Computed values

## alpha-aluminum oxide, pair made of F replacing O and Ga replacing Al, charge 0, spin 1/2, about C1 symmetry, nucleus: O with 3 Al at 1.85 to 1.98 Å and 1 Ga at 2.02 Å, 2.02 Å from the atom with the most spin
hybrid DFT (HSE06) results
remark: this charge is never the stable one
smallest-magnitude principal value of the ¹⁷O hyperfine tensor: -12.1 MHz
principal component of A(¹⁷O) with the second-largest magnitude: -12.1 MHz
oxygen-17 hyperfine interaction tensor eigenvalue farthest from zero: -19.6 MHz
core spin-polarisation contribution to A_iso(¹⁷O): 1.49 MHz

## magnesia [Fm-3m], pair made of Na replacing Mg and a missing Mg atom, charge 0, spin 3/2, about Cs symmetry, nucleus: O with 4 Mg at 2.02 to 2.17 Å and 1 Na at 2.25 Å, with the most spin, mean of 2 alike
hybrid DFT (HSE06) results
smallest-magnitude principal value of the ¹⁷O hyperfine tensor: 25.1 MHz
principal component of A(¹⁷O) with the second-largest magnitude: 26.1 MHz
oxygen-17 hyperfine interaction tensor eigenvalue farthest from zero: -92.3 MHz
core spin-polarisation contribution to A_iso(¹⁷O): 33.3 MHz

## monoclinic ZrO2 [P21/c], Sc on Zr's site next to interstitial H, charge -1, spin 1/2, about C1 symmetry, nucleus: O with 4 Zr at 2.14 to 2.29 Å, 2.21 Å from the atom with the most spin
hybrid DFT (HSE06) results
remark: this charge is never the stable one
smallest-magnitude principal value of the ¹⁷O hyperfine tensor: 6.01 MHz
principal component of A(¹⁷O) with the second-largest magnitude: 8.40 MHz
oxygen-17 hyperfine interaction tensor eigenvalue farthest from zero: -11.5 MHz
core spin-polarisation contribution to A_iso(¹⁷O): 2.96 MHz

## bixbyite yttria, pair made of a missing O atom and a missing Y atom, charge 0, spin 1/2, on the Y site with 6 O at a mean 2.28 Å, about C1 symmetry, nucleus: O with 3 Y at 2.28 to 2.39 Å, with the most spin
hybrid DFT (HSE06) results
remark: this charge is never the stable one
smallest-magnitude principal value of the ¹⁷O hyperfine tensor: 84.6 MHz
principal component of A(¹⁷O) with the second-largest magnitude: 86.0 MHz
oxygen-17 hyperfine interaction tensor eigenvalue farthest from zero: -298 MHz
core spin-polarisation contribution to A_iso(¹⁷O): 109 MHz